Calculated properties

AsCdInS in No. 160, -1.5% uniaxial strain parallel to [0001] by r²SCAN-L -> energy difference ΔE with respect to the unstrained lattice 2.082 meV per atom, uniaxial stress (tension positive) -1.166 GPa
HgP₂ in No. 33, -1.5% uniaxial strain parallel to [001] by PET-OMat-S (machine-learned potential) -> energy difference ΔE with respect to the unstrained lattice 0.946 meV per atom, uniaxial stress (tension positive) -0.835 GPa
BeMgTe₄Zn₂ in No. 160, biaxial ε∥ = -1.6%, (10-10) plane by r²SCAN+D4 -> energy difference ΔE with respect to the unstrained lattice 4.246 meV per atom, half-trace of the in-plane stress tensor (compression negative) -1.540 GPa
ordered Ba₀.₈Sr₀.₂Te in No. 166, +3.6% uniaxial deformation along [0001], cell otherwise fixed by GGA-PBEsol -> energy difference ΔE with respect to the unstrained lattice 7.819 meV per atom, uniaxial stress (tension positive) 1.697 GPa